Computed values

Q: What does r2SCAN+rVV10 give for Hf3Ni3Sb4 [I-43d]?
A: The atomic volume is 18 Å³ per atom.

Task: estimate the r2SCAN meta-GGA result for Cs2Cu2SnS4 (cesium copper tin sulfide) [Fddd].
Answer: atomic volume 30 Å³ per atom

Q: What does HSE06 hybrid DFT give for K3DySc2O6 (potassium dysprosium scandium oxide) [C2/m]?
A: The ΔEf is -2.8 eV atom⁻¹.

Task: estimate the PBE0 result for BiCaF4LaO2 [P3m1].
Answer: ΔEf -3.3 eV atom⁻¹

Task: estimate the r2SCAN meta-GGA result for Os2Ga5Si [Fmmm].
Answer: ΔEf 0.0 eV atom⁻¹

Q: What does r2SCAN+rVV10 give for the (010) surface of Al2Te2S [Cc]?
A: The E_vac − E_VBM is 5.8 eV.

Q: What does r2SCAN+rVV10 give for Na2ScInS4 [R-3m]?
A: The G is 38 GPa and the Young's modulus is 93 GPa.

Q: What does G0W0 with the Bethe-Salpeter equation (from r2SCAN) give for cubic perovskite CdCsF3 (remark: estimated for the indirect exciton, with the direct one at 7.64 eV)?
A: The calculated G0W0+BSE optical gap is 6.17 eV.

Task: estimate the r2SCAN meta-GGA result for ScPt5Ge [P4/mmm].
Answer: density ρ 16.08 g/cm^3 and density of states at the Fermi level 0.30 per eV per atom

Task: estimate the r2SCAN meta-GGA result for the (113) surface of BaCu5Si3 [Cmcm].
Answer: surface energy per unit area 1.1 J/m2

Task: estimate the r2SCAN meta-GGA result for Ac2SnO (actinium tin oxide) [Cmcm].
Answer: total magnetic moment per atom 0.0 μB per atom

Q: What does r2SCAN+rVV10 give for the (100) face of Cl5La5O12SrW2 [P-1]?
A: The E_vac − E_VBM is 6.8 eV.

Q: What does r2SCAN+rVV10 give for ordered Sn0.5Si0.5OF2 [P-1]?
A: The total magnetic moment per atom is 0.0 μB per atom.

Q: What does r2SCAN meta-GGA give for Gd8AgGa7O24 (gadolinium silver gallium oxide) [P1]?
A: The bulk elastic modulus is 185 GPa.

Task: estimate the r2SCAN meta-GGA result for Ba4CoNb3O12 (barium cobalt niobium oxide) [R-3m].
Answer: ΔEf -3.0 eV atom⁻¹

Q: What does r2SCAN meta-GGA give for BaPbO2 (barium lead oxide) [C2/c]?
A: The ΔEf is -2.0 eV atom⁻¹.

Q: What does r2SCAN+U give for AuBCu5Ge5O18 [P1]?
A: The atomic volume is 16 Å³ per atom.

Task: estimate the r2SCAN+rVV10 result for Bi2Pt2RhTe4 (bismuth platinum rhodium telluride) [P-3m1].
Answer: G 30 GPa and Young's modulus 78 GPa

Q: What does r2SCAN+rVV10 give for the (0001) face of CsZn2AlTe4 (cesium zinc aluminum telluride) [P3221]?
A: The electron affinity χ from a semilocal functional is 2.79 eV and the E_vac − E_VBM (semilocal DFT) is 4.49 eV.

Q: What does r2SCAN meta-GGA give for Sn6SiO8 [F-43m]?
A: The bulk elastic modulus is 42 GPa.

Task: estimate the r2SCAN meta-GGA result for AcHO [P4/nmm].
Answer: atomic volume 17 Å³ per atom

Q: What does r2SCAN meta-GGA give for Sc3Hf3Pd2Al4 intermetallic [F-43m]?
A: The G is 61 GPa and the Young's modulus is 155 GPa.

Task: estimate the DD-RSH-CAM with spin-orbit coupling result for AgCsS2SeZr [P21/m].
Answer: calculated band gap 1.6 eV

Task: estimate the r2SCAN meta-GGA result for ZrNiH3 [Cmcm].
Answer: G 74 GPa and Young's modulus 192 GPa